According to MS-B86bl, a neutral Ir vacancy (site 1 of 2) in VCrIr6 in P-6m2 (24-atom cell, from the pure elements) (remark: doubtful: it includes the strain energy of another functional's geometry) has a formation energy of 3.11 eV.